[r2SCAN on r2SCAN+rVV10 geometries] polar o-phase (Pca21) ZrO2 (111) film with 6 layers of metal ions and vacuum on both sides, polar axis along c, 1×2 supercell (92 Å²) with 2 OH⁻ adsorbed on the positive surface and 2 H⁺ on the negative, 1 Si substituting for Zr in the positive surface's outermost cation layer (remark: not checked against measurements; includes a lasting rearrangement of the host): solution energy (taking up α-cristobalite and giving off monoclinic ZrO2) = 0.595 eV per Si
[r2SCAN+rVV10] isolated slab of 6 cation layers cut parallel to the (100) plane of β-Ga2O3 (space group C2/m), indexed on a 12.2 × 3.0 × 5.8 Å cell, 2×1 cell, bare, doped with 1 Si for Ga and 1 N for O per 35 Å² cell, dopants in the middle layers (remark: not checked against measurements): solution energy (taking up α-cristobalite and NH3 and giving off β-Ga2O3 and H2O) = 2.137 eV per Si, magnitude of the change on doping in the vacuum-level step = 0.70 eV